| compound | symmetry | system | functional | result |
|---|---|---|---|---|
| AuIn8Bi2 | C2/m, no. 12 | - | DFT (PBEsol) | DOS near EF (about ±0.4 eV) 0.406 states/eV per atom |
| RhAu2Zn3 | P4/mmm, no. 123 | - | DFT (PBEsol) | DOS near EF (about ±0.4 eV) 0.270 states/eV per atom; Hill-averaged shear modulus GH 42.49 GPa; Hill-averaged Young's modulus 116.9 GPa; C11 194.2 GPa; C12 139.6 GPa; C13 142.0 GPa |
| MoWPt4Ni3 | Cm, no. 8 | - | HSE06 hybrid DFT | DOS near EF (about ±0.4 eV) 0.369 states/eV per atom |
| NbMoSeTe3 | P3m1, no. 156 | substitutional vanadium on the niobium site, 1 in 4 | rVV10 | DOS near EF (about ±0.4 eV) 0.475 states/eV per atom; spin polarization near the Fermi level -6.74 %; M_tot per cell 3.049 μB; largest local spin magnetic moment μ_spin 1.333 μB |
| HfPd2In | P4/mmm | Pb substituting for In, under +1.6% of biaxial strain in the (001) plane (on the ordered crystal's own axes), 1 in 8 | DFT (PBEsol) | DOS near EF (about ±0.4 eV) 0.514 states/eV per atom |
| Co3Ni3Cu | R3m, no. 160 | substitutional palladium on the cobalt site (next to 9 Co and 3 Ni), 16.7% Pd | DFT (PBEsol) | DOS near EF (about ±0.4 eV) 1.146 states/eV per atom; spin polarization near the Fermi level -60.53 %; M_tot per cell 12.02 μB; largest local spin magnetic moment μ_spin 1.739 μB |
| Sc10Ag8SnSi | I4/mmm, no. 139 | - | r2SCAN+SOC | DOS near EF (about ±0.4 eV) 0.879 states/eV per atom |
| TiTa2W5 | I4/mmm, no. 139 | - | BEEF-vdW | DOS near EF (about ±0.4 eV) 0.884 states/eV per atom |